DFT results

According to r2SCAN + T-matrix and Boltzmann transport, interstitial O in zinc-blende AlAs (F-43m) (neutral, 1e20 defects/cm³) (remark: this method missed its lab check; rough, as an atom is too loosely held to be harmonic) has a mean phonon-defect scattering rate from the force-constant change alone (0.5 THz) of 0.022 ns⁻¹, a mean phonon-defect scattering rate from the force-constant change alone (1 THz) of 8.8 ns⁻¹, a mean phonon-defect scattering rate from the force-constant change alone (1.5 THz) of 3.3 ns⁻¹, a mean phonon-defect scattering rate from the force-constant change alone (2 THz) of 19 ns⁻¹, a mean phonon-defect scattering rate from the force-constant change alone (3 THz) of 49 ns⁻¹ and a mean phonon-defect scattering rate from the force-constant change alone (4 THz) of 33 ns⁻¹.
According to r2SCAN+rVV10//rev-vdW-DF2, the elementary step cyclo[C(CHCH)CH(O)CHCHCHCH]* + O* -> cyclo[C(CHC)CH(O)CHCHCHCH]* + OH* on the Ru(10$\bar{1}$1) surface (remark: not checked against measurements) has a reaction energy (each species adsorbed separately) of 0.11 eV.
According to rev-vdW-DF2//r2SCAN+rVV10, the reaction [CHO2]* + Ru(EtCp)2 → EtCp* + [CHO2]Ru(EtCp) (Ru(EtCp)2 = bis(ethylcyclopentadienyl)ruthenium) at a full inhibitor layer of HCOOH (bound by HCOOH + OH* → CHO2* + H2O; 1.4 per nm²), less one molecule per cell, on methylated amorphous SiO2 (a model of SiOCH), with 2.8 Si-CH3 and 1.4 OH per nm² (1.45 nm² cell) (remark: not checked against measurements; one patch of a glass that a learned potential made; the slab may have a lower form) has a reaction energy (from the separated reactants to the adsorbed products) of 1.75 eV and a reaction energy (from the separated reactants to the separated products) of 2.88 eV.
At the DFT-r2SCAN level, vacancy-assisted Cu migration in cubic TiN (Fm$\bar{3}$m) (Ti-site substitutional–vacancy pair, vacancy also on the Ti site) (remark: not checked against measurements; activation energies built on it missed their lab check) shows a migration barrier (in all three dimensions) of 2.93 eV and a top of the highest hop in which the guest moves (above the lowest guest-vacancy pair) of 0.27 eV.